Simulation summary

At the LDA+U level, USOCl$_2$ (R3m) (remark: doubtful: the cell and its end members may not have kept one structure) shows a ΔH$_{mix}$ relative to UO$_2$Cl$_2$ (R$\bar{3}$m) and US$_2$Cl$_2$ (R$\bar{3}$m) of 26.00 meV/atom. According to MS2, U$_2$SO$_3$Cl$_4$ (R3m) (remark: doubtful: it includes the strain energy of another functional's geometry) has a ΔH$_{mix}$ relative to UO$_2$Cl$_2$ (R$\bar{3}$m) and US$_2$Cl$_2$ (R$\bar{3}$m) of 7.306 meV/atom.